Calculated properties

According to GFN1-xTB (tight binding), InGa2As3 [#156] (biaxially strained by +0.8% in the (10-10) plane) has an E(ε) − E(0) of 0.968 meV per atom and a ⟨σ∥⟩ (tension positive) of 0.804 GPa.
According to PBEsol, α-germanium monotelluride (biaxially strained by +1.6% in the (0001) plane) has an E(ε) − E(0) of 3.947 meV per atom and a ⟨σ∥⟩ (tension positive) of 1.539 GPa.
According to PBEsol, Ba2ZrTiO6 [#25] (biaxially strained by -2% in the (001) plane) has an E(ε) − E(0) of 12.39 meV per atom and a ⟨σ∥⟩ (tension positive) of -6.820 GPa.
According to LDA, AlB5N6 [#8] (-3.6% biaxial (100) strain at constant perpendicular cell length) has an E(ε) − E(0) of 50.70 meV per atom and a ⟨σ∥⟩ (tension positive) of -37.04 GPa.